DFT results

With DD-PBE0 on HSE06 geometries, we obtain for Pt on Si's site next to Se on Si's site in diamond cubic Si (Fd-3m) (charge +1, spin 1/2, about C1 symmetry) (remark: sensitive to the k-mesh) a total net spin on platinum atoms of 0.22 electrons, a total net spin on selenium atoms of 0.02 electrons and a total net spin on silicon atoms of 0.76 electrons.